DFT results

r²SCAN predicts that a fluorine–phosphorus defect pair (F(N)–P(N)) in GaN (charge +2, Cs symmetry, local vibrational mode: the 3rd highest of 4, in a phonon gap) has a share of the mode's kinetic energy (on the defect's P) of 0.72, a share of the mode's kinetic energy (on a Ga 2.23 Å from the defect's P, the higher in share of 2 such) of 0.07, a share of the mode's kinetic energy (on a Ga 2.20 Å from the defect's P) of 0.06, a share of the mode's kinetic energy (on a Ga 2.18 Å from the defect's P) of 0.06, a share of the mode's kinetic energy (on a Ga 2.23 Å from the defect's P, the lower in share of 2 such) of 0.05 and an angle of the motion from the c axis (for the defect's P) of 52 degrees.